First-principles data

r2SCAN meta-GGA gives the rubidium lithium gallium sulfide Rb2Li3GaS4 [Ibam, orthorhombic] an effective mass of electrons of 0.45 m_e.

r²SCAN+rVV10 gives the potassium yttrium zinc chloride KYZnCl6 [P-31c, trigonal] an effective mass of electrons of 1.70 m_e.

r2SCAN meta-GGA predicts that the lutetium aluminum oxide Lu3AlO6 [Cmc21, orthorhombic] has an effective mass of electrons of 0.43 m_e.

r²SCAN+rVV10 gives ZrK2I2Cl4 [I4/mmm, tetragonal] an effective mass of electrons of 1.70 m_e.